Calculated properties

DFT-r2SCAN predicts that h-iron(II,III) oxide in Cmcm, no. 63 has a Curie Weiss temperature of -354 K.